1. LiNiOS [P3m1], (11-20) surface, 6.0 Å film: PBEsol density of states within about 0.2 eV of the Fermi level 0.547 states/eV per atom
2. Ti3CN2 [P-3m1, no. 164]: r2SCAN density of states within about 0.2 eV of the Fermi level 0.371 states/eV per atom
3. TaNb2C3 [Immm, no. 71], (010) face, slab thickness = 6.7 Å: PBE (remark: doubtful: the k-mesh, or the interpolation on it, may be too coarse) density of states within about 0.2 eV of the Fermi level 0.409 states/eV per atom
4. LaNiBP [P4/nmm, no. 129], (100) face, slab thickness = 12.1 Å: PBE density of states within about 0.2 eV of the Fermi level 0.382 states/eV per atom
5. Nb3S4 [P63/m, no. 176], (0001) face, slab thickness = 5.0 Å: PBEsol density of states within about 0.2 eV of the Fermi level 0.409 states/eV per atom
6. GeSb2Te4 [R-3m], (10-11) surface, 3.7 Å film: PBEsol density of states within about 0.2 eV of the Fermi level 0.517 states/eV per atom
7. HfZrH4 [C2/m, no. 12], (010) face, slab thickness = 5.3 Å: PBE density of states within about 0.2 eV of the Fermi level 0.333 states/eV per atom
8. CoPtNi [P4/nmm], (100) surface, 3.9 Å film: PBEsol density of states within about 0.2 eV of the Fermi level 1.406 states/eV per atom, spin polarisation near the Fermi level -59.03 %, largest spin moment on one atom 1.939 μB
9. Zr3CN2 [I4/mmm, no. 139], (001) face, slab thickness = 6.9 Å: PBEsol density of states within about 0.2 eV of the Fermi level 0.249 states/eV per atom
10. WMoSi4 [C2/m, no. 12], (100) face, slab thickness = 7.8 Å: PBE density of states within about 0.2 eV of the Fermi level 0.517 states/eV per atom
11. fcc gold, (110) face, slab thickness = 13.2 Å: PBEsol density of states within about 0.2 eV of the Fermi level 0.323 states/eV per atom
12. Pb2CGe [R3m, no. 160], (11-20) face, slab thickness = 6.1 Å: PBEsol (remark: doubtful: the cells may differ in a second way, such as a distortion that only some of them made, so their differences needn't come from the stated change) density of states within about 0.2 eV of the Fermi level 0.329 states/eV per atom
13. TiNbSi4 [Amm2]: LDA density of states within about 0.2 eV of the Fermi level 0.418 states/eV per atom
14. Zr2Ag [I4/mmm, no. 139], (001) face, slab thickness = 17.9 Å: PBEsol density of states within about 0.2 eV of the Fermi level 1.053 states/eV per atom
15. BaAu2 [P6/mmm, no. 191], (11-20) face, slab thickness = 7.2 Å: PBE (remark: doubtful) density of states within about 0.2 eV of the Fermi level 0.258 states/eV per atom
16. NiAl (nickel monoaluminide) [Pmmn, no. 59]: r2SCAN density of states within about 0.2 eV of the Fermi level 0.559 states/eV per atom, mean Fermi velocity 4.687 10⁵ m/s
17. ZrSeTe [P3m1, no. 156], freestanding sheet, layer count 2: LDA density of states within about 0.2 eV of the Fermi level 0.263 states/eV per atom
18. WMoN2 [Imm2], (100) surface, 5.7 Å film: LDA (remark: doubtful) density of states within about 0.2 eV of the Fermi level 0.399 states/eV per atom
19. Ti2ZrCN2 [I4/mmm, no. 139]: r2SCAN density of states within about 0.2 eV of the Fermi level 0.379 states/eV per atom
20. MnCoPtNi [Pmm2, no. 25], (110) face, slab thickness = 8.5 Å: PBE density of states within about 0.2 eV of the Fermi level 1.027 states/eV per atom, spin polarisation near the Fermi level -45.30 %, largest spin moment on one atom 3.787 μB
21. ZrTiSi4 [Amm2]: PBEsol density of states within about 0.2 eV of the Fermi level 0.235 states/eV per atom
22. WC-type VN [P-6m2]: RPBE (remark: doubtful) density of states within about 0.2 eV of the Fermi level 0.153 states/eV per atom
23. CuScAsCl [R3m, no. 160], freestanding sheet, 1L nanosheet: r2SCAN density of states within about 0.2 eV of the Fermi level 0.914 states/eV per atom
24. AuIn4 [Ccce, no. 68], (110) face, slab thickness = 11.4 Å: PBE density of states within about 0.2 eV of the Fermi level 0.394 states/eV per atom
25. FeB-type titanium monosilicide [Pnma, no. 62], (100) face, slab thickness = 9.8 Å: vdW-DF-C09 density of states within about 0.2 eV of the Fermi level 0.564 states/eV per atom
26. Pb5Sb [R32, no. 155], (10-10) face, slab thickness = 3.4 Å: LDA (remark: doubtful) density of states within about 0.2 eV of the Fermi level 0.504 states/eV per atom
27. HfZrTiSe6 [P312, no. 149]: PBE+D3(BJ) (remark: doubtful) density of states within about 0.2 eV of the Fermi level 0.155 states/eV per atom
28. orthorhombic platinum silicide, (001) face, slab thickness = 15.0 Å: PBE density of states within about 0.2 eV of the Fermi level 0.360 states/eV per atom
29. orthorhombic tungsten monoboride: r2SCAN density of states within about 0.2 eV of the Fermi level 0.380 states/eV per atom, mean Fermi velocity 6.942 10⁵ m/s
30. PdTe2, (10-10) film, about 10 Å thick, with Se for the outermost Te: LDA (VWN) density of states within about 0.2 eV of the Fermi level 0.400 states/eV per atom
31. Ca2N (dicalcium nitride), (11-20)-oriented slab, t ≈ 9 Å, outermost Ca atoms replaced with Mg: PBEsol density of states within about 0.2 eV of the Fermi level 0.357 states/eV per atom
32. NbWS4 [Cm], sheet, 1 layer: PBE+D3(BJ) density of states within about 0.2 eV of the Fermi level 0.457 states/eV per atom